First-principles data

| crystal | system | method | remark | solute segregation energy, referenced to a substitutional site in bulk Mo (negative values favour segregation) [eV] |
|---|---|---|---|---|
| Ga at the symmetric Σ7 [-111] tilt grain boundary on the (321) plane in bcc Mo | Mo-site substitution at the loosest site, GB area per solute 0.93 nm² | r2SCAN | this method missed its lab check | -0.15 |